Simulation summary

Calculations on ordered Cd0.5Hg0.5S0.5Se0.5 (No. 160) (+0.8% uniaxial deformation along [0001]) with LDA yield an E(ε) − E(0) of 0.346 meV/atom and an applied uniaxial stress (σ > 0 for tension) of 0.532 GPa.
Calculations on ordered Ge0.25Si0.75C (No. 8) ([001]–[010] shear strain: +1.5%) with AM05 yield an E(ε) − E(0) of 1.388 meV/atom and a shear stress of 2.754 GPa.
Calculations on spinel tricobalt tetrasulfide (under biaxial strain of +1% in the (001) plane) with MACE-MPA-0 (machine-learned potential) yield an E(ε) − E(0) of 1.917 meV/atom and a mean in-plane normal stress in the tension-positive convention of 2.106 GPa.
Calculations on alpha-germanium selenide (No. 62) ((100) in-plane biaxial strain of +2%, no out-of-plane cell relaxation) with LDA yield an E(ε) − E(0) of 6.083 meV/atom and a mean in-plane normal stress in the tension-positive convention of 2.205 GPa.